| Compound | Space group | System | Method | Remark | Result |
|---|---|---|---|---|---|
| Ca2Ni3O8 | C2/m | - | HSE06 | - | volume 11.0 Å³/atom |
| ZrW4Mo5 | P4/mmm | - | rev-vdW-DF2 | - | density of states within about 0.2 eV of the Fermi level 0.592 states/eV per atom |
| Nb3WS8 | R-3m | - | SCAN+rVV10 | doubtful: it includes the strain energy of another functional's geometry | energy of formation -1.04 eV/atom |
| MnFe3PtPd | Pmm2 | (110) face, 8.5 Å film | r²SCAN | - | density of states within about 0.2 eV of the Fermi level 0.564 states/eV per atom; spin polarisation near the Fermi level -48.75 %; largest spin moment on one atom 4.104 μB |
| V3PO7 | - | (11-20) slab, about 8 Å thick (on the ordered crystal's own axes), with Ti for the outermost V | PBEsol+DMFT | - | largest lasting moment of a d shell in the paramagnet 2.915 μB; largest instantaneous moment of a d shell 3.002 μB |
| alpha′-Ag3In | - | gallium dopant on an indium site, 1 in 8 | PBEsol | doubtful | density of states within about 0.4 eV of the Fermi level 0.318 states/eV per atom |
| MgCd2ZnTe4 | Pm | antimony dopant on a zinc site, 1 in 4 | MACE-MPA-0+D3(BJ) (machine-learned potential) | - | substitution energy 1.79 eV |
| Y6Ag4AlGa | I4/mmm | - | r2SCAN+rVV10 | - | energy of formation -0.42 eV/atom |
| Fe3As | P63/mmc | (0001) face, 6.3 Å film | PBEsol | - | surface energy 1.44 J/m2 |
| YLuAu6 | Pmm2 | - | WC | - | volume 19.0 Å³/atom |
| W2Ga2Al7 | C2/m | - | r²SCAN | - | shortest distance between two atoms 2.579 Å |
| Zr2Ti4NbN7 | R-3m | oxygen dopant on a nitrogen site (site 2 of 4), 4.76% O | r2SCAN+D3(BJ)-ATM | - | density of states within about 0.4 eV of the Fermi level 0.387 states/eV per atom |